## GeSeS [No. 14], self-trapped electron
r²SCAN+rVV10 results
remark: no self-trapped carrier was found
polaron self-trapping energy: 0.00 eV

## chalcopyrite cadmium silicon phosphide, self-trapped electron
r2SCAN results
remark: no self-trapped carrier was found
polaron self-trapping energy: 0.00 eV

## C₁₁H₁₀O₃ [No. 4], self-trapped hole
r²SCAN+rVV10 results
remark: no self-trapped carrier was found
polaron self-trapping energy: 0.00 eV

## scheelite-type barium tungstate [No. 88], self-trapped hole
r2SCAN results
polaron self-trapping energy: 0.60 eV
level energy relative to the VBM (E − E_VBM): 2.28 eV
lattice deformation energy: 1.68 eV
hopping barrier: 0.11 eV

## Li2In2SiSe6 [Cc], self-trapped hole
r²SCAN+rVV10 results
polaron self-trapping energy: 0.08 eV
level energy relative to the VBM (E − E_VBM): 0.62 eV
lattice deformation energy: 0.54 eV

## BS₂ (boron disulfide) [No. 14], self-trapped hole
r²SCAN+rVV10 results
remark: no self-trapped carrier was found
polaron self-trapping energy: 0.00 eV

## Hf₂N₂S [No. 164], self-trapped electron
r2SCAN results
remark: no self-trapped carrier was found
polaron self-trapping energy: 0.00 eV

## GaVO₄ (gallium vanadate) [No. 63], self-trapped electron
r2SCAN results
polaron self-trapping energy: 0.61 eV
energy level below the conduction band minimum: 1.51 eV
lattice deformation energy: 0.90 eV
hopping barrier: 0.29 eV

## SrZr₄P₆O₂₄ [No. 148], self-trapped electron
r2SCAN results
polaron self-trapping energy: 0.99 eV
energy level below the conduction band minimum: 2.15 eV
lattice deformation energy: 1.16 eV

## CaGe₂O₅ [No. 55], self-trapped hole
r2SCAN results
polaron self-trapping energy: 0.86 eV
level energy relative to the VBM (E − E_VBM): 2.20 eV
lattice deformation energy: 1.34 eV
hopping barrier: 0.32 eV

## AlGeP [No. 156], self-trapped hole
r2SCAN results
remark: no self-trapped carrier was found
polaron self-trapping energy: 0.00 eV

## Ta3N5 [Cmcm], self-trapped hole
r2SCAN results
remark: no self-trapped carrier was found
polaron self-trapping energy: 0.00 eV